Formula	Symmetry	Case	Functional	Result
magnesium mercury oxide MgHgO₂	R3̄m	-	r²SCAN	average self-force constant of Mg 146 N/m; average self-force constant of Hg 270 N/m; average self-force constant of O 204 N/m
copper(II) tantalate	P1̄	calculated at 600 K	r²SCAN	phonon frequency below which 50% of the heat is carried for a grain size of 100 nm 78 cm-1; phonon frequency below which 90% of the heat is carried for a grain size of 100 nm 340 cm-1
LiGeNbO5	Pnma	electrons	r2SCAN with spin–orbit coupling	thermoelectric power (TEP) at 600 K with doping of 1e+18 per cubic centimetre -777 uV/K; thermoelectric power (TEP) at 600 K with doping of 1e+19 per cubic centimetre -578 uV/K; thermoelectric power (TEP) at 600 K with doping of 1e+20 per cubic centimetre -381 uV/K; thermoelectric power (TEP) at 600 K with doping of 1e+21 per cubic centimetre -191 uV/K
magnesium zinc oxide Mg₂ZnO₃	Cc	-	r²SCAN	Raman shift Δν̃ of the most intense peak 431 cm-1; area percentage of the strongest Raman peak 11; Raman efficiency dS/dΩ of the most intense line 3.3 ×10⁻⁹ per cm per sr; total Raman scattering efficiency S 31 ×10⁻⁹ per cm per sr; Tr(ε_∞)/3 3.21